| crystal | symmetry | system | theory | result |
|---|---|---|---|---|
| Cs₂CuVSe₄ | Fddd | cesium-site barium | r²SCAN+rVV10, against HSE06's band edges | position of the defect's donor level below E_CBM 0.70 eV; trap depth of the deepest defect level, relative to the nearest band edge 0.70 eV |
| chalcopyrite CuGaS2 | I-42d | interstitial H | r²SCAN+rVV10, against HSE06's band edges | position of the defect's donor level below E_CBM 0.98 eV; acceptor ionisation energy (E_A − E_V) 1.22 eV; trap depth of the deepest defect level, relative to the nearest band edge 0.98 eV |